DFT results

OH-terminated monoclinic ZrO2(001) (7.5 bridging OH nm⁻²), band of the skeletal bend at Mo bonded to Cl and five O (mixed with the antisymmetric Zr-O stretch of O bonded to Mo and two Zr; one mode per cell) at the reacting site after the step O-H* + MoO2Cl2 → O-MoO2Cl* + HCl, cell area 1.1 nm² | rev-vdW-DF2 (remark: not checked against measurements; the product may have lower forms; less sure, as it couples to atoms that were held) | infrared intensity (per cell, field normal to the surface): 11 km/mol
(0001)-oriented α-Al2O3 with a hydroxylated surface (15.3 bridging OH sites/nm²), band of the symmetric C-H stretch of CH3 bonded to Al (2 modes per cell) at the reacting site after the step O-SiMe3* + AlMe3 → O-AlMe2* + SiMe4 (earlier: SiMe3(NMe2) binds at O-H and loses NMe2 as HNMe2), cell area 1.4 nm² | r²SCAN+rVV10 (remark: not checked against measurements; the product may have lower forms) | infrared intensity (per cell, field normal to the surface): 2.2 km/mol
α-cristobalite SiO2(101) with 4.9 single silanols per nm², band of the bend of HfH bonded to two Cl and two O (mixed with the motion of the slab's own bonds; Si-O stretch of OH bonded to Hf and Si; one mode per cell) at the reacting site after the step O-HfCl3* + H2 → O-HfHCl2* + HCl (earlier: HfCl4 binds at O-H and loses Cl as HCl), 1.6 nm² cell | HSE06-D3(BJ) (remark: not checked against measurements; the product may have lower forms; less sure, as it couples to atoms that were held) | infrared intensity (per cell, field normal to the surface): 100 km/mol
β-Si3N4(0001) with 6.0 NH2 and 6.0 NH per nm², band of the symmetric N-H stretch of NH2 bonded to Si (one mode per cell) at the reacting site after the step N-HfCl(NH2)2* + NH3 → N-Hf(NH2)3* + HCl (earlier: HfCl4 binds at N-H and loses Cl as HCl, then NH3 replaces the grafted group's Cl with NH2, releasing HCl (twice)), 1.5 nm² cell | r²SCAN+rVV10 (remark: not checked against measurements; the product may have lower forms) | infrared intensity (per cell, field normal to the surface): 3.2 km/mol